First-principles data

Formula & Symmetry & System & Theory & Remark & Electron work function [eV] & measured \\
\hline
ZrSi2 & Cmcm & (001) surface, 3.7 Å film & DFT (LDA) & - & 4.40 & ZrSi2 (Cmcm): work function 3.9 eV (approximate mid-value of reported values) \\
(0001)-oriented hexagonal niobium disilicide surface & - & thickness t = 8.8 Å & RPBE & - & 3.89 & NbSi2 (P6222): work function 4.18 eV (298 K) \\
HfMoCN & P3m1 & (11-20) surface, 8.8 Å film & DFT (LDA) & - & 4.29 & - \\
Sb₄S₃SeTe₂ & - & Sb-site Pb (site 3 of 4) in a sheet, 1-in-16 replacement & DFT-PBE & doubtful & 5.24 & - \\
(100)-oriented B27 titanium monosilicide surface & - & thickness t = 6.5 Å & DFT-PBEsol & - & 3.01 & - \\
ordered MoSe₀.₅S₁.₅ & - & Mo-site In (next to 4 S and 2 Se) in a sheet, 25% In doping & PBE+rVV10L & - & 5.45 & - \\
FeSi (iron monosilicide) & - & (10-10) film, approximately 7 Å thick, with Pb on the outermost Si sites & DFT-PBE & - & 4.26 & - \\
(11-20)-oriented ordered Sc₀.₅In₀.₅N surface & R-3m, No. 166 & thickness t = 8.2 Å & DFT-PBE & - & 4.02 & - \\